{"compound": "tetragonal BaO2", "space_group": "I4/mmm", "method": "DFT-PBEsol", "remark": "doubtful", "shortest distance from Ba to its first shell of neighbours [Å]": 2.637}